Calculated properties

crystal & space group & case & method & result \\
\hline
trigonal CaMn$_{2}$O$_{8}$ & P$\bar{3}$m1 & - & DD-RSH-CAM & computed direct band gap 4.716 eV \\
triclinic BeAl$_{2}$Te$_{3}$Se & P1 & uniaxial [100] strain of -3% & DFT-PBEsol & computed direct band gap 1.504 eV \\
tetragonal ordered BeSe$_{0.5}$Te$_{0.5}$ & I$\bar{4}$2d & - & SevenNet-0 (machine-learned potential) & formation energy from the elements -0.6 eV atom⁻¹ \\
tetragonal MgNi$_{2}$Al & P4/mmm & uniaxial [110] strain of +0.75% & DFT-r2SCAN & mean strain normal to the load axis -0.235 % \\